{"compound": "monoclinic ZrO2", "system": "Si on the Zr site, net spin moment: 0 μB for charge 0, 1 μB for charge -1, metastable defect configuration for charge 0", "method": "HISS", "remark": "other motions may carry the capture; the host also self-traps holes; from an extrapolated curve; such barriers missed their lab check, and real ones can be far lower", "activation barrier for capture of a hole at charge -1, Marcus model [eV]": 0.94}
{"compound": "diamond cubic Si", "system": "substitutional Pt impurity neighboring a substitutional Sn impurity, N↑ − N↓ equivalent to 0 μB at q = +2 and 1 μB at q = +1", "method": "DD-r2SCAN", "remark": "such barriers missed their lab check, and real ones can be far lower", "non-radiative electron-capture barrier by Marcus theory, starting from charge state +2 [eV]": 1.99, "classical barrier to hole trapping by the defect in charge state +1, from configuration-coordinate curves [eV]": 0.01, "activation barrier for capture of a hole at charge +1, Marcus model [eV]": 0.01}